Computed values

With HSE, we obtain for V2Pd intermetallic (space group No. 227) (remark: doubtful: it includes the strain energy of another functional's geometry) an energy difference ΔE with respect to the P4/nmm phase of 112.1 meV per atom.

With AM05, we obtain for LaSF (space group No. 187) an energy difference ΔE with respect to the P4/nmm phase of 82.96 meV per atom.

Calculations on WAl intermetallic (space group No. 227) with RPA@r2SCAN (remark: doubtful: it includes the strain energy of another functional's geometry) yield an energy difference ΔE with respect to the P4/nmm phase of 63.50 meV per atom.